Calculated properties

An O substitutional on C next to a S substitutional on C in 4H-SiC (No. 186) (in its lowest form at each charge) was studied in HSE06 (remark: not checked against measurements), where its change in defect formation energy at -1.5% volumetric strain under hydrostatic deformation, charge state 0 equals 313 meV, its change in defect formation energy at +1.5% volumetric strain under hydrostatic deformation, charge state 0 equals -313 meV, its E_form(ε_biax = +2%) − E_form(ε_biax = 0), (001) plane, q = 0 equals -1183 meV, its strain-induced shift in formation energy for the lowest-energy defect orientation, uniaxial stress along [100], -1% strain, q = 0 equals 110 meV and its strain-induced shift in formation energy for the lowest-energy defect orientation, uniaxial stress along [100], +1% strain, q = 0 equals -258 meV.
Ca and Zr co-doped wurtzite GaN (16.7% and 16.7% of cation sites, respectively) ((0001) film at +2% biaxial strain, one quasi-random Ga32Ca8Zr8N48 cell, single domain) was studied in LDA (remark: the same calculation in r2SCAN+rVV10 missed its lab check), where its clamped-film piezoelectric coefficient d33,f along the film normal equals 11.85 pm/V.
A Si substitutional on Hf next to a Ti substitutional on Hf in monoclinic HfO2 (No. 14) (in its lowest form at each charge) was studied in HSE06 (remark: not checked against measurements), where its minimum principal component of the elastic dipole tensor for q = 0 (positive = expansive) equals -22.9 eV, its intermediate eigenvalue of the elastic dipole tensor in charge state 0 (positive for lattice expansion) equals -3.6 eV and its highest principal component of the elastic dipole tensor, P_max (charge state 0, positive for expansion of the host) equals 0.3 eV.
inward oxygen diffusion at IrSi(011) (Si-terminated) (axes b < a < c, the most weakly bound atom of an adsorbed layer of 10.2 O atoms/nm² (8 per cell), with the others left on the surface, from its most stable site on the surface to that up to 2.15 Å deep) was studied in rev-vdW-DF2 + harmonic transition-state theory (remark: not checked against measurements; the layer reconstructs the surface, and other reconstructions may be lower; a whole plane shifted sideways, so it may depend on the slab's size; the highest saddle may be that of a move along the surface; the saddle leads to a state with a displaced host atom), where its log₁₀(k/s⁻¹) at 200 °C equals -16.3, its log₁₀(k/s⁻¹) at 300 °C equals -11.1 and its log₁₀(k/s⁻¹) at 400 °C equals -7.5.
Within RPBE//rev-vdW-DF2, CH3CH2NHCH3* dissociation to CH3CHNHCH3* + H* on the CoSi2(110) surface exposing both Co and Si (remark: not checked against measurements) is found to have an energy change of the surface reaction, each species adsorbed on its own of 0.26 eV.
The band of the wag of CH2 bonded to C and N (one mode per cell) at the reacting site after the step (O)2Hf(NEtMe)2* + H2O → (O)2Hf(NEtMe)(OH)* + HNEtMe (earlier: Hf(NEtMe)4 binds at O-H and loses NEtMe as HNEtMe, then the grafted group loses NEtMe as HNEtMe to another O-H) on amorphous SiO2 with 4.1 OH/nm² (1.5 nm² cell) was studied in PBEsol (remark: such values missed their lab check in r2SCAN+rVV10; one small patch, and a learned potential made the glass; the product may have lower forms), where its ω_harm equals 1315 cm-1.
F⁻ attack on an Al(NH2)2(NH3)-NHAl(NH2)2(NH3) cluster representing AlN with Al–N bond rupture in aqueous medium (3 further explicit waters, etchant at 1 mol/L, a path on which the metal first binds the new group) was studied in r2SCAN-D4/SMD//B3LYP-D4 (remark: this method missed its lab check; the change with temperature is unreliable; the metal has fewer neighbors than in many solids, so may react far more easily than its film; the metal may hold too few waters; ωB97M-V's barriers on metals are below measured ones; forms with a further bridge, which can be much lower, were left out), where its log10 of the Eyring rate constant per bond (s⁻¹) at 80 °C and 1 M etchant equals 3.5.
Within r2SCAN, a near-interface Si vacancy in Si3N4/Si(001) (1.2 Å into the Si from interface 1) (remark: one site in one model; includes a wider rearrangement of the stack; the carrier is trapped on other atoms nearby; its rebonding leaves an atom further out short of a bond; the same calculation in HSE06 missed its lab check) is found to have an ε(0/-1) − E_VBM, Si of 0.32 eV.
A surface O atom (bonded to H and Ta, and to Zr of the adsorbate; donating an H bond to O; 1.1 Å below the adsorbate-free surface's top heavy atom) beside the adsorbed product of the step O-Zr(NMe2)3* + H2O → O-Zr(NMe2)2(OH)* + HNMe2 (earlier: Zr(NMe2)4 binds at O-H and loses NMe2 as HNMe2) on amorphous Ta2O5 with 4.7 OH groups/nm² (coverage 0.79 per nm²) was studied in r2SCAN on r2SCAN+rVV10 geometries (remark: one small patch, and a learned potential made the glass; the surface is metastable, as it has a lower form; one NMe2 had taken a further hydrogen beforehand, which the equation doesn't show; the product may have lower forms), where its O Bader charge (ground state) equals -1.33 e and its final-state partial charge on O from Bader analysis, including the charge of the core hole equals -0.84 e.
An O atom (bonded to 1 In, 2 Ga and 1 Zn; 2.75 Å from the defect) at an O vacancy (charge 0; the missing O was bonded to 1 In and 2 Ga; nearest metals Ga at 1.4 Å, Ga at 1.5 Å, In at 3.3 Å, In at 3.4 Å and Ga at 3.5 Å) in amorphous In-Ga-Zn oxide (In:Ga:Zn = 1:2:1) was studied in HSE06 on r2SCAN geometries (remark: such values missed their lab check; a learned potential made the glass; includes a lasting rearrangement of the glass), where its C_Q(¹⁷O) equals 3.20 MHz.
Within r2SCAN+rVV10, a free-standing (101) film of 8 cation layers cut from tetragonal (P42/nmc) Hf0.5Zr0.5O2 (indexed on a 3.6 × 3.6 × 5.2 Å cell, Hf and Zr in alternate planes, with 4 × (O replaced by 2 F) on each face per 45 Å² cell) (remark: not checked against measurements; it may have no barrier to the lower form; only metastable; the k-mesh can miss a band edge) is found to have a higher-vacuum-level-side electron affinity of 4.01 eV, a χ (surface with lower E_vac) of 3.91 eV and a calculated Eg (counting any surface states) of 4.34 eV.
The removal of one surface atom as SiH(g) on initially bare Si0.5Ge0.5(100), with buckled dimers (p(2×2)), after adsorbing 3.3 H per nm² (1.23 nm² cell) was studied in r2SCAN+rVV10 (remark: not checked against measurements; an upper bound; one random arrangement of the alloy), where its ΔE_removal at the most favorable site found, with any ligands drawn from the surface equals 6.37 eV.
Within RPBE//rev-vdW-DF2, the reaction AlH3(N(CH3)3)* → AlH3* + N(CH3)3* on Al/Sc-terminated Al3Sc(111) precovered with 3.0 (Cp) per nm² (2.03 nm² cell) (remark: may include a further rebuilding of the surface; no saddle was found on the path; the clean surface's cell may differ in width) is found to have a ΔE_max of the proposed path (covered − clean surface, gas-phase reference) of 0.57 eV.
Within PBEsol on rescaled r2SCAN geometries, B trapped at a vacancy of O in RuO2 (No. 136) (remark: not checked against measurements; run without spin, though r2SCAN would give the crystal moments) is found to have a log10 of the vacancy-to-host-atom ratio at which half of the boron is trapped at 100 °C of -3.3, a log10 of the vacancy-to-host-atom ratio at which half of the boron is trapped at 400 °C of -2.1 and a log10 of the vacancy-to-host-atom ratio at which half of the boron is trapped at 800 °C of -1.6.
Ni on Hf's site at the I2 stacking fault on (0001) in Hf (No. 194) was studied in r2SCAN, where its dNN(Ni), site closest to fault plane equals 2.755 angstrom, its shortest interatomic distance to Ni at a site far from the fault equals 2.66 angstrom and its defect relaxation volume away from the fault, in the bulk-like region equals -10.2 Å^3.
Within ωB97M-V//r2SCAN+rVV10, the reaction YCl2* + F* → YFCl2(g) at the added Y atom (originally bonded to 6 F) on YF3(010) with one added YF3 unit (1.66 nm² cell) (remark: not checked against measurements) is found to have an energy required for desorption of the etch product of 3.12 eV.